| Crystal | Case | Theory | Remark | Film-center-to-bulk ratio of out-of-plane polarization [%] |
|---|---|---|---|---|
| shorted GaN thin-film capacitor (wurtzite structure, (0001) orientation) with TiB2(0001) electrodes terminated by boron | 8 cation planes thick, AlB2-type TiB2 strained to fit the film, abrupt single-domain model | r²SCAN+rVV10 | not checked against measurements; the electrode is strained by up to 5.2%; carriers spilled into the film in r2SCAN+rVV10, so barriers and fields reflect a pinned band edge, not the interface | 102 |